| formula | symmetry | system | theory | remark | E − E(C2 order, 67% unlike pairs) [meV per atom] |
|---|---|---|---|---|---|
| CdAl₂Se₂Te₂ | Ama2 | C2 order with 50% unlike pairs | PW91 | doubtful: it includes the strain energy of another functional's geometry | 45.65 |
| selenium disulphide (SeS₂) | C2 | P1 order with 33% unlike pairs | HSEsol | doubtful: it includes the strain energy of another functional's geometry | -12.05 |
| GeSiS₂Se₂ | C2 | C2 order with 50% unlike pairs | GGA-PBE | doubtful: it includes the strain energy of another functional's geometry | 1.378 |
| SnGe₂O₆ | C2 | P1 order with 33% unlike pairs | GGA-PBE | - | 8.913 |